First-principles data

Crystal; Symmetry; Case; Functional; Remark; Result
rhombohedral LiTaO3; -; interstitial Ag (Ag_i) diffusion, 1+ charge state; r²SCAN; this method missed its lab check; activation energy for 3D migration 1.98 eV
MgSi2B12; Pnma; (101) surface, ending in B over SiB3, from the bulk band edges; HSE06; -; EA 2.7 eV
La6PS5(010); C2/m; La2S2-terminated, with La2PS beneath; r2SCAN+rVV10; -; work function 2.1 eV
Y3BiO3(100); C2/m; O-terminated, with YBi beneath; r²SCAN; -; displacement of surface oxygen atoms away from the middle of the slab -0.13 Å
CdAl4As4Se; R3m; point defect V_Se; r2SCAN with HSE06 band edges; further charges may be stable; "trap level E_t − E_v (0/2+) 0.32 eV; trap depth E_c − E_t (0/2+) 1.92 eV; trap level E_t − E_v (-/0) 1.73 eV; trap depth E_c − E_t (-/0) 0.51 eV; trap level E_t − E_v (2-/-) 1.90 eV; trap depth E_c − E_t (2-/-) 0.34 eV"
Hf2ON2; P1; point defect V_O, on the 1a site, fractional coordinates 0.52, 0.99, 0.7; r2SCAN with HSE06 band edges; further charges may be stable; "zero-phonon line for hole capture in charge state +1 1.73 eV; relaxation energy for hole capture in charge state +1 0.75 eV; mean energy of the phonons coupled to hole capture by a centre of charge +1 46 meV; lower limit of the Huang-Rhys parameter for hole capture at q = +1 16.3; classical NMP hole-capture barrier (initial charge state +1) 0.32 eV; emission peak energy for radiative hole capture in charge state +1 0.97 eV"
AgZn2GaSe4; I-42m; point defect Mg_Ga; r2SCAN with HSE06 band edges; further charges may be stable; "no. of unpaired electrons for defect charge 0 1; no. of unpaired electrons for defect charge -1 0.00"
ordered Mg0.25Hg0.75S; P-43m; point defect S_Hg, at the allowed chemical potentials that minimize its formation energy; r2SCAN+rVV10 with HSE06 band edges; -; "formation energy in the +4 charge state with the Fermi level at the valence band maximum 0.73 eV; formation energy in the +3 charge state with the Fermi level at the valence band maximum 0.60 eV; formation energy in the +2 charge state with the Fermi level at the valence band maximum 0.69 eV; formation energy in the +1 charge state with the Fermi level at the valence band maximum 1.08 eV; formation energy in the 0 charge state with the Fermi level at the valence band maximum 1.78 eV; formation energy in the -1 charge state with the Fermi level at the valence band maximum 3.03 eV"
In2Te2S; Imm2; (010) surface, ending in InTe over S, from the bulk band edges; HSE06; -; EA 4.5 eV
TlIn2TaCl8; P-1; -; r2SCAN+rVV10; -; "rigid-layer exfoliation energy 14.2 meV/Å^2; interlayer d-spacing of the bulk 4.48 Å; minimum interatomic separation between neighbouring layers 3.33 Å"
BaNi3V2O8(OH)2(0001); R-3m; terminated by half a plane of BaO2, with H beneath; r2SCAN+U; -; E_surf 0.7 J m⁻²
Zr2NbZn; P4/mmm; (001) surface, ending in half a plane of Zn over Zr; r²SCAN; -; work function 4.2 eV
bixbyite In2O3; -; point defect Al_In, on the 8a site, fractional coordinates 0, 0, 0; r2SCAN with HSE06 band edges; -; emission linewidth at 300 K for electron capture by the +1 charge state 0.55 eV
BaSb2O6; P-31m; point defect Sb_i; r2SCAN with HSE06 band edges; further charges may be stable; "trap level E_t − E_v (0/+) 4.76 eV; trap depth E_c − E_t (0/+) 0.07 eV"
alpha-Al2O3; -; N_O-N_O; PBE0; the host may rearrange around N_O–N_O(+3); pairing energy for (N_O-N_O)^3+ from N_O^+ + N_O^2+ (positive = bound) 2.71 eV
beta-TaON; P2_1/c; point defect Ti_Ta, at the allowed chemical potentials that minimize its formation energy; r2SCAN with HSE06 band edges; -; "formation energy in the +3 charge state with the Fermi level at the valence band maximum -0.32 eV; formation energy in the +2 charge state with the Fermi level at the valence band maximum 0.38 eV; formation energy in the 0 charge state with the Fermi level at the valence band maximum 2.52 eV; formation energy in the -1 charge state with the Fermi level at the valence band maximum 3.16 eV"
KErO2; R-3m; small hole polaron; r²SCAN; -; "polaron stabilization energy 0.51 eV; level energy relative to the VBM (E − E_VBM) 1.49 eV; lattice distortion energy 0.98 eV"
Heusler Cu2ZrIn(111); -; terminated by half a plane of In, with Cu beneath; r²SCAN; -; work function 4.5 eV
stibnite Sb2S3; Pnma; Te on Sb's site, site 4c at 0.03 0.25 0.17; r2SCAN+rVV10 with HSE06 band edges; -; emission linewidth at 300 K for electron capture by the 0 charge state 0.39 eV
C10H8CoN8O2(100); P-1; terminated by half a plane of O2H2, with half a plane of H, CNH2 (out of C2N2H2), half a plane of C, H, CN (out of C2N2H2), half a plane of H, H, half a plane of O2H2 and N beneath; r2SCAN+rVV10; -; "displacement of surface hydrogen atoms away from the middle of the slab -0.21 Å; displacement of surface oxygen atoms away from the middle of the slab -0.21 Å"
Ca3Ga4Ge2(001); C2/m; Ga-terminated, with Ca beneath; r²SCAN; -; displacement of surface gallium atoms away from the middle of the slab 0.10 Å
monoclinic ZrO2; -; point defect Na_Zr; r2SCAN with HSE06 band edges; -; "trap level E_t − E_v (3-/-) 1.50 eV; trap depth E_c − E_t (3-/-) 3.71 eV"
Ti3C2N; Immm; -; r²SCAN; -; formation energy from the elements -1.3 eV/atom
NbFeSb half-Heusler(100); -; terminated by half a plane of Fe, with NbSb beneath, from the bulk band edges; HSE06; -; ionisation energy 4.0 eV